HSE06 on r2SCAN geometries run on glassy InGaZnO4, O atom (neighbours Ga at 1.84 Å (which has 4 O), Ga at 1.97 Å (5 O), In at 2.28 Å (5 O), In at 2.45 Å (6 O); 2.19 Å from the defect) at an O vacancy (charge +1; the missing O was bonded to 1 In, 1 Ga and 1 Zn; nearest metals In at 1.9 Å, Zn at 2.1 Å, Ga at 2.3 Å, In at 3.0 Å and In at 3.4 Å) (remark: not checked against measurements; a learned potential made the glass; it may ionize in a larger cell; this form is never the stable one in HSE06) finished: one-third of the trace of the ¹⁷O hyperfine tensor = -123 MHz, principal value of A(¹⁷O) with the smallest magnitude = -110 MHz, intermediate-magnitude principal value of the ¹⁷O hyperfine tensor = -110 MHz, principal ¹⁷O HFCC (largest in magnitude) = -150 MHz
ωB97X-D3(BJ) run on gaseous HF, name: hydrogen fluoride finished: r(F-H) = 0.922 Å
transition-state theory on optB88-vdW//r2SCAN+rVV10 run on amorphous Al2O3 with 7.2 OH per nm², reaction C5H15N2OSi* + H* → C5H16N2OSi at a full inhibitor layer of tris(dimethylamino)(methyl)silane (bound by SiMe(NMe2)3 + H* → SiC5H15N2* + C2H7N; 1.8 per nm²), 1.11 nm² cell (remark: r2SCAN+rVV10 missed its lab check on layers' densities and losses; one patch of a glass that a learned potential made; the slab has a lower form) finished: E_a(forward, 250 °C) in the Arrhenius rate law = 0.66 eV, common logarithm of the forward-reaction rate coefficient in s⁻¹ at 250 °C = 7.7, log10 k_r (reverse reaction, k_r in s⁻¹) at 250 °C = 12.5, Arrhenius desorption energy E_des of the gaseous product, T = 250 °C = 1.31 eV, log10 k_des (k_des in s⁻¹) for the gaseous product at 250 °C = 6.2
r2SCAN+rVV10 run on 180° ferroelectric domain wall lying in the (10-10) plane of wurtzite Al0.417In0.583N, IDB* boundary (zigzag), random-alloy model with 216 sites, one configuration only (remark: not checked against measurements; the path didn't fully converge) finished: mean barrier for sideways motion of the flat domain wall by one step = 512 mJ/m²
r2SCAN + spin-orbit coupling + Boltzmann transport with a constant mean free path run on YCuSb2 in P4/nmm, crystal structure from r2SCAN (remark: the same calculation in r2SCAN missed its lab check; the mean Hall coefficient's sign depends on the scattering that is assumed; so anisotropic that a polycrystal's value can lie far from the mean) finished: low-field Hall coefficient R_0 for H ∥ a at T = 295 K = -2.17 ×10⁻¹⁰ m³/C, low-field ordinary Hall coeff. (295 K, B ∥ c, n-type negative) = 3.20 ×10⁻¹⁰ m³/C, low-field ordinary Hall constant at 295 K, averaged over field directions (positive if hole-like) = -0.383 ×10⁻¹⁰ m³/C
DFT-HSE06 run on interstitial O near the interface of SiO2 on Si3N4, 0.5 Å into the amorphous Si3N4 from interface 1, bonded to 2 Si at charge +1, bonded to 2 Si at charge -2, Fermi level at the VBM of amorphous Si3N4, against O2 molecules (remark: one site in one model; its depth differs with its charge; not checked against measurements) finished: ΔE_f, charge state -2 = 2.57 eV
PBE0-D3(BJ) run on gaseous ZrF2Cl2 finished: molecular dipole moment = 0.07 D, HOMO eigenvalue = -9.78 eV, calculated ΔE_HOMO-LUMO = 7.57 eV, E_ZPVE = 17.2 kJ mol⁻¹, S°_298 = 359 J/(mol K), harmonic wavenumber of the strongest infrared band = 686 cm^-1
LAK on r2SCAN geometries run on amorphous In-Ga-Zn oxide (In:Ga:Zn = 4:2:3), O atom (bonded to 3 In and 1 Ga at 1.95 to 2.21 Å), defect-free, quenched sample 5 (remark: such values missed their lab check; a learned potential made the glass) finished: ¹⁷O C_Q = -2.31 MHz
r2SCAN+rVV10//rev-vdW-DF2 run on decomposition of surface-bound CCHCHCCHO to surface-bound CCHCHCCO and hydrogen adatom on Rh(211) (remark: the same calculation in rev-vdW-DF2 missed its lab check; the slab's lower magnetic state isn't used) finished: reaction barrier measured from the adsorbed reactant = 0.80 eV
ωB97X-D3(BJ) run on gaseous TaCl3(OMe), name: trichloro(methoxo)tantalum finished: ZPVE = 1.243 eV
B2GP-PLYP-D3(BJ)//ωB97X-D3(BJ) run on GeH(C2H4) + H channel of gas-phase GeH2(C2H4) dissociation (remark: not checked against measurements) finished: BDE at 0 K = 2.82 eV
rev-vdW-DF2//r2SCAN+rVV10 run on ZrO2(-111) (monoclinic phase, bare surface), etch step *Zr + *OH + HF(g) → *Zr-F + H2O(g) (HF turning OH into H2O; once the site has reacted with 1 HF), lateral cell area of 1.33 nm² (remark: not checked against measurements; other bonds change too) finished: binding energy of the reactant on the surface before reaction (negative if bound) = -0.71 eV
ωB97X-D3(BJ) run on product complex of the gas-phase ligand exchange Cu(iPr-amd) + AlCl3 → CuCl + Al(iPr-amd)Cl2, singlet; iPr-amd: N,N'-diisopropylacetamidinate finished: r(Al–N) for the bond made in the reaction = 1.87 Å, Mayer bond order of the Al–N bond formed in the reaction = 1.62
ωB97X-D3(BJ) run on intermediate of the gas-phase ligand exchange Cu(iPr-amd) + SiH3N(CH3)2 → Cu(N(CH3)2) + SiH3N(C(CH3)(NCH(CH3)2))(CH(CH3)2), singlet, with both the old and the new bonds; iPr-amd: N,N'-diisopropylacetamidinate finished: scissile Cu–N bond distance = 1.91 Å, Mayer bond order of the reaction's scissile Cu–N bond = 0.63, scissile Si–N bond distance = 1.94 Å, Mayer bond order of the reaction's scissile Si–N bond = 0.63, r(Cu–N) for the bond made in the reaction = 1.97 Å, Mayer bond order of the Cu–N bond formed in the reaction = 0.59
HSE06 ΔSCF on r2SCAN+rVV10 geometries run on gaseous N,N-dimethylpropylamine (NMe2Pr), C atom (bonded to 2 H and 2 C), one molecule in free space finished: C 1s BE (vs. E_vac, one-point calibration to experiment) = 290.48 eV, shift in C 1s core ionisation energy relative to carbon attached to 4 H in CH4 gas = -0.36 eV
RPBE//rev-vdW-DF2 run on reaction NbH2Cp2* → NbHCp2* + H* on Si-terminated NbSi2(10-12) (remark: this method puts whole depositions too far uphill) finished: Δ_rE for separately adsorbed species = 0.02 eV
rev-vdW-DF2 run on solid Hf(C7H13N2)2(NMe2)2 (C7H13N2 has SMILES CN=C(C)C=C(C)[N-]C), hypothetical molecular crystal isostructural with its zirconium counterpart, space group P21/c, 4 formula units per primitive cell finished: volumetric mass density = 1.623 g/cm³, unique-axis cell parameter = 13.149 Å
transition-state theory on r2SCAN+rVV10 run on amorphous WO3 surface bearing 4.1 OH groups per square nanometer, a model of the native oxide on W metal, reaction O-H* + Ru(tmm)(CO)3 → O-Ru(CO)3(tmm·H)* (Ru(tmm)(CO)3 = tricarbonyl(trimethylenemethane)ruthenium) at a full inhibitor layer of trimethoxy(propyl)silane (bound by Si(nPr)(OMe)3 + H* → SiC5H13O2* + CH4O; 2.0 per nm²), 1.46 nm² surface unit cell, gas-phase pressure of 10 Pa (remark: not checked against measurements; a structure isn't fully relaxed; an upper limit; from a constrained structure, not a true saddle; one patch of a glass that a learned potential made; other bonds change too; the true top may be higher; with estimated vibrations) finished: Arrhenius activation energy of the reaction from the adsorbed state at 250 °C = 1.32 eV, log10 of the first-order pre-exponential factor for reaction of the adsorbed species in s⁻¹ at 250 °C = 13.0, lg(k/s⁻¹) for the reaction starting from the adsorbed state, 250 °C = 0.3, lg of the reactive collision probability at the surface at 250 °C = -13.0
DFT-r2SCAN run on gallium phosphide in F-43m, anti-phase boundary on the (110) plane, rigidly shifted along the boundary plane from the ideal structure, periodicity 29 Å (remark: not checked against measurements) finished: calculated bandgap narrowing = 0.512 eV, ΔE_VBM (E_VBM minus that of the perfect crystal) = 0.409 eV, conduction-band-edge shift with respect to the defect-free crystal, ΔE_CBM = -0.103 eV
RPBE//rev-vdW-DF2 run on reaction Me-amd* + HI* → HMe-amd* + I* on Ru(0001), HMe-amd: N,N'-dimethylacetamidine, Me-amd: N,N'-dimethylacetamidinate finished: activation barrier from reactants adsorbed at infinite separation = 0.55 eV
harmonic transition-state theory on RPBE//rev-vdW-DF2 run on decomposition of surface-bound SiH3Br to surface-bound SiH3 and bromine adatom on Mo(110) (remark: it probably has a faster way to split; no saddle, as the path falls straight to the products) finished: log10(k_1/s⁻¹), forward step, T = 200 °C = 9.8, log10(k_1/s⁻¹), forward step, T = 300 °C = 10.3, log10(k_1/s⁻¹), forward step, T = 400 °C = 10.6, log10(k_rev/s⁻¹) at 300 °C, per site at unit coverages = 1.9, common logarithm of the reaction probability per molecule striking the surface from the gas at 300 °C = 0.0
rev-vdW-DF2 run on cyclo[CH(Si)CHCHCHCH] adsorbed on Co/Si-terminated CoSi2(110) finished: d_min(Si–Co), adsorbate Si to surface Co = 2.54 Å, d_min(Si_ads-Si_surf) = 2.59 Å, Si–C bond distance in the adsorbate = 1.96 Å, maximum C–C bond distance in the adsorbate = 1.49 Å
ωB97M-V/SMD//B3LYP-D4 run on first intermediate in the aqueous cleavage of the Si-N bond of Si(OH)3-NHBH2 (a cluster model of SiBN) by HF with H3O⁺, 3 further explicit waters, etchant at 1 mol/L, its parts already together, associative path; at this point: adduct finished: bond order (Wiberg) of the Si–N linkage to the departing fragment = 0.68, central Si atomic charge (IAO) = 1.91 e, intrinsic atomic orbital (IAO) charge of the departing nitrogen = -0.96 e, WBI(Si–F, new bond) = 0.53
ωB97M-V//ωB97X-D3(BJ) run on gas-phase negative ion formation via e⁻ + IrOCl4 → IrCl4 + O⁻ (remark: not checked against measurements) finished: 0 K thermochemical threshold energy = 1.40 eV
PBEsol on r2SCAN+rVV10 geometries run on anatase TiO2 with 1 Er for Ti and 1 interstitial H in 8 formula units, lowest arrangement found, stress-free, space group Cm, the ideal anatase cell's axes a ≤ b (remark: not checked against measurements) finished: average Born effective charge of Ti along the a axis = 6.06 e, average Born effective charge of Ti along the b axis = 6.29 e, mean titanium Born dynamical charge along c = 5.46 e, average Born effective charge of Er along the a axis = 3.74 e, average Born effective charge of Er along the b axis = 4.23 e, mean erbium Born dynamical charge along c = 4.20 e
LAK + Boltzmann transport run on single N atom adsorbed on the fcc Cu(110) surface in each periodic cell, periodic surface cell of 108 Å² (remark: the same calculation in r2SCAN missed its lab check) finished: diffuse scattering fraction 1 - p (0 for specular scattering) = 0.518, direction-averaged (ρ − ρ_bulk)·d per surface of a thick film = 6.83 μΩ cm nm, resistivity size-effect coefficient per surface, Δρ × t, thick-film limit, transport along [1-10] = 6.13 μΩ cm nm, resistivity size-effect coefficient per surface, Δρ × t, thick-film limit, transport along [001] = 7.53 μΩ cm nm, per-defect diffuse scattering cross section = 44.2 Å², rise in ρd above the clean-surface value, normalised to one defect per nm² = 5.83 μΩ cm nm
B2GP-PLYP-D3(BJ)//ωB97X-D3(BJ) run on gas-phase dissociative ionization e⁻ + ZnEt(OH) → Zn(OH)⁺ + C2H5 + 2 e⁻ (remark: not checked against measurements) finished: 0 K thermochemical threshold energy = 11.58 eV
DFT-r2SCAN run on Zr3Cu4Si2 in P-62m, crystal structure from r2SCAN finished: mean Fermi velocity v_F = 2.87 ×10⁵ m/s
harmonic transition-state theory on rev-vdW-DF2 run on the reaction CCHCHCCHC* → CHCCHCHC* + C* on Ir(111) (remark: this method missed its lab check on barriers) finished: log10(k_1/s⁻¹), forward step, T = 200 °C = -0.2, log10(k_1/s⁻¹), forward step, T = 300 °C = 2.1, log10(k_1/s⁻¹), forward step, T = 400 °C = 3.8, log10(k_rev/s⁻¹) at 300 °C, per site at unit coverages = 3.2
ωB97M-V//ωB97X-D3(BJ) run on the gas-phase ion-pair formation e⁻ + SiH(OSiH3) → SiH⁺ + SiH3O⁻ + e⁻ (remark: not checked against measurements) finished: 0 K thermochemical threshold energy = 9.88 eV
transition-state theory on optB88-vdW//r2SCAN+rVV10 run on clean W(110) surface, reaction C7H5O* + H2 → benzaldehyde + H* at a full inhibitor layer of benzaldehyde (bound by benzaldehyde → C7H5O* + ½ H2; 2.0 per nm²), 1.48 nm² surface unit cell, gas-phase pressure of 10 Pa (remark: r2SCAN+rVV10 missed its lab check on layers' densities and losses; a lower path may exist; with estimated vibrations) finished: lg(k/s⁻¹) for the reaction starting from the adsorbed state, 250 °C = 4.5
PBE0-D3(BJ) run on gas-phase reaction Ru(CH2CHCH2)2(cod) → Ru(cyclo[CH2CH2CHCHCH2CHCHCH])(CH2CHCH2) + CH3CHCH2, cod: 1,5-cyclooctadiene (remark: the same calculation in ωB97M-V missed its lab check on main-group barriers) finished: one-step enthalpy of activation, 298 K = 240.3 kJ mol⁻¹, activation entropy at 298 K and 1 bar (one step) = 8 J/(mol K)